otherwise H-passivated Si(110) surface, reaction SiH2Cl2(g) → SiHCl2* + H* (dissociative adsorption) at two bonded surface atoms (bare Ge and bare Ge), 1.25 nm² cell / r2SCAN+rVV10 / Si-Ge distance at the transition state (a bond that the reaction forms) 2.76 Å / H-Ge distance at the transition state (a bond that the reaction forms) 1.70 Å / Si-H distance at the transition state (a bond that the reaction breaks) 1.72 Å / lower bound on the transition state's imaginary frequency 128 cm-1